Computed values

We ran r2SCAN+rVV10 on MgSi₂₀As₂₄ (C2/m, monoclinic) and found that its formation enthalpy is -0.1 eV atom⁻¹.

We ran DFT-r2SCAN on AcRh₂Si₂ (I4/mmm, tetragonal) and found that its formation enthalpy is -1.0 eV atom⁻¹.